isolated Co adatom at the B-type step (triangular microfacet) on Au(111) | r²SCAN+rVV10 (remark: this method missed its lab check on barriers) | upper-terrace diffusion barrier (hopping): 0.101 eV | energy barrier for hops parallel to the step, at its lower edge: 0.343 eV | barrier for adatom descent by rolling over the step edge, from the upper-edge site: 0.460 eV | Ehrlich–Schwoebel barrier for hopping (step-descent saddle energy minus terrace saddle energy): 0.312 eV | downhill exchange barrier at the step, from the upper edge: 0.076 eV | step-edge (Ehrlich–Schwoebel) barrier for interlayer exchange, descent saddle minus terrace saddle: -0.071 eV
amorphous In-Ga oxide (In:Ga = 1:5), Ga atom (bonded to 5 O at 1.93 to 1.95 Å), defect-free, quenched sample 4 | HSE06 on r²SCAN geometries (remark: such values missed their lab check; a learned potential made the glass) | ⁷¹Ga C_Q: 23.2 MHz
bare β-Si3N4 (0001) surface, F atom (in F3Si; bonded to Si, and to Si of the surface) of reacted SiF4 (split into F3Si (on N and Si) and F (on Si)), coverage 0.67 per nm² | HSE06 ΔSCF on r²SCAN+rVV10 geometries (remark: its lab check passed, but had no case like this; the surface is metastable, as it has a lower form; other products may be lower) | F 1s BE (vs. E_vac of the adsorbate-free surface, one-point calibration to experiment): 694.69 eV
aqueous oxidation of the Si-As bond of SiH2(OH)-AsH2 (a cluster model of arsenic-doped silicon) by H2SO5, 3 further explicit waters, etchant at 1 mol/L, its parts already together, multistep oxidation | ωB97M-V/SMD//B3LYP-D4 (remark: this method missed its lab check) | Gibbs free energy of the reactant complex relative to the separated reactants at 25 °C: 16.8 kJ mol⁻¹ | ΔG_rel of the first saddle point vs. separated reactants, new As-O bond with O-O breaking, 25 °C: 89.3 kJ mol⁻¹ | Gibbs energy of the intermediate relative to the separated reactants (with the bond whole after the oxidant has split, 25 °C): -264.5 kJ/mol | second-transition-state Gibbs free energy relative to the reactant asymptote, Si-O forms and Si-As breaks, 25 °C: -255.2 kJ mol⁻¹ | Gibbs free energy change from the separated reactants to the product complex at 25 °C: -384.3 kJ mol⁻¹
an extra Au atom in hydrogenated amorphous silicon carbonitride (SiCN:H) with 39% H, charge +1, mean over cells' lowest sites | DFT-r2SCAN (remark: this method missed its lab check; the glass is a bond-switching model) | NN distance around Au: 1.82 Å
α-cristobalite SiO2(101) with 4.9 single silanols per nm², band of the O-H stretch of hydrogen-bonded OH bonded to Si (the lower in wavenumber of 2 such; one mode per cell) at the reacting site after the step O-H* + RuCpEt(CO)2 → O-Ru(C5H5)(CO)2* + C2H6, 1.6 nm² cell | r²SCAN+rVV10 (remark: the product may have lower forms) | average length of the stretching bonds: 0.980 Å | Cartesian interatomic force constant along the bond: 42.2 eV/Å² | H···O hydrogen bond distance: 2.02 Å
unmodified cobalt (0001), ordered monolayer of the carboxylic acid C8H8O2 (R-COOH → RCOO* + ½ H2, R = benzyl) | r²SCAN+rVV10 on rev-vdW-DF2 geometries (remark: this kind of calculation missed its lab check) | grafting density giving the lowest per-molecule energy (of 3.17, 3.81 and 4.76): 3.81 molecules/nm²
fluorinated (-111)-oriented surface of monoclinic-phase HfO2 with fluorine at 18.3 atoms per square nanometre, one impact of a neutral 25 eV Ar atom, incident at 30° from the normal, on a line that passes 1.02 Å from F 1.2 Å above the top and 1.97 Å from F 1.0 Å above the top, slab at 0 K, depths below the host's highest atom, negative above it | r²SCAN molecular dynamics (remark: one trajectory, not a mean) | projectile nearest-neighbour distance after 1.2 fs: 3.27 Å | projectile nearest-neighbour distance after 7.1 fs: 2.93 Å | projectile nearest-neighbour distance after 13 fs: 2.69 Å | projectile nearest-neighbour distance after 18.9 fs: 2.12 Å | projectile nearest-neighbour distance after 25 fs: 1.73 Å | projectile nearest-neighbour distance after 27.5 fs: 1.69 Å
4H-carborundum, interstitial F adjacent to a substitutional vanadium impurity at the Si site, 4H polytype, charge +1, spin 1/2, on the quasi-cubic site of Si, about C1 symmetry, nucleus: C with 3 Si at 1.82 to 1.87 Å and 1 V at 1.99 Å, 1.99 Å from the atom with the most spin | PBEsol on HSE06 geometries | isotropic ¹³C hyperfine coupling constant: -6.04 MHz | ¹³C anisotropic hyperfine parameter b (A∥ = a + 2b): 3.19 MHz | net unpaired spin inside the atomic Voronoi polyhedron: 0.020 electrons
beta-Ga2O3 (space group C2/m), Al on Ga's site next to Be on Ga's site, charge +1, spin 1, on the Ga site with 4 O at a mean 1.84 Å and the Ga site with 6 O at a mean 2.00 Å, about C1 symmetry, nucleus: Ga with 6 O at 1.92 to 2.16 Å, 2.16 Å from the atom with the most spin | DD-PBE0 on HSE06 geometries | e²qQ/h for ⁶⁹Ga: 26.8 MHz | net unpaired spin inside the atomic Voronoi polyhedron: -0.007 electrons
single Ru adatom on the Ru/Cu(111) surface alloy with 25% Ru in the top layer | DFT-PBEsol (remark: the adatom is metastable, as it's lower once it enters or rearranges the surface; functionals disagree on its spin; the added element's arrangement is assumed) | adatom–Ru bond length (shortest) at the most stable site: 2.17 Å | perpendicular height over the clean surface's highest atom, in the most favorable site: 1.76 Å | Bader charge at the most stable site: 0.03 e | abs(μ_spin) on the adatom (Hirshfeld, lowest site): 0.00 μ_B
the reaction Ir(C2H4)2(acac)* → Ir(CH3C(O)CC(CH3)O)(C2H4)2* + H* on Ir(211) precovered with 4.4 Al per nm², 1.82 nm² cell, acac: acetylacetonate | rev-vdW-DF2 (remark: this method missed its lab check on clean surfaces' barriers; the barrier may be far too high, as the path may not begin at the reactant's lowest pose; the clean surface's value is doubtful) | coverage-induced shift of the transition-state energy from its clean-surface value, both relative to the gas phase: -0.67 eV
diamond(100)-(2×1), with one H on each dimer atom, band of the C-H stretch of CH bonded to three C (16 modes per cell), 1.0 nm² cell | DFT-PBEsol | intensity-weighted ⟨ν̃_harm⟩: 2957 cm⁻¹
baddeleyite (zirconium(IV) oxide), O vacancy adjacent to a substitutional Ti impurity at the Zr site, charge 0, spin 1, on the O site with 3 Zr at a mean 2.09 Å, about C1 symmetry, nucleus: O with 3 Zr at 2.06 to 2.12 Å, 3.67 Å from the atom with the most spin | r²SCAN on HSE06 geometries | ¹⁷O nuclear quadrupole coupling e²Qq/h: 0.82 MHz | net unpaired spin inside the atomic Voronoi polyhedron: 0.031 electrons
Th diffusion along the coincidence interface of Ir(111) with TiN(001), matched at 16:11 surface cells, rotated by 4.3°, TiN strained by 3.6% and 0.3% | DFT-r2SCAN (remark: this method missed its lab check; an idealized interface) | segregation energy, E_seg, with respect to the most stable bulk site in Ir (negative for attraction): -1.75 eV
In-Ga-Zn oxide (amorphous, 3:2:1 metal atomic ratio), O atom (bonded to 2 In and 1 Ga at 1.82 to 2.14 Å), defect-free, quenched sample 3 | HSE06 on r²SCAN geometries (remark: such values missed their lab check; a learned potential made the glass) | ¹⁷O NMR quadrupolar coupling parameter C_Q: -4.26 MHz